1. Ga3BP4 (R3m), +2% uniaxial deformation along [0001]: r²SCAN theoretical direct gap Eg,dir 1.072 eV
2. HfSe3 (P21/m), +1.5% uniaxial strain along [010]: rVV10 theoretical direct gap Eg,dir 0.543 eV